Simulation summary

crystal	system	method	remark	average energy of the resonant Nb d level in the conduction band (VBM = 0) [eV]	lower edge of the Nb d level in the conduction band relative to the VBM [eV]	upper edge of the Nb d level in the conduction band relative to the VBM [eV]	occupancy of the Nb d level in the conduction band [%]	Nb character of the Nb d level in the conduction band [%]
cubic SrTiO<sub>3</sub> (Pm-3m) doped with Nb on 6.25% of the Ti sites (1.0×10²¹ cm⁻³)	periodic neutral impurities, r2SCAN lattice of the undoped host, spin-orbit coupling neglected	HSE06 on r2SCAN geometries	not checked against measurements; forms that distort the whole host were lower	6.04	6.04	6.04	0.0	34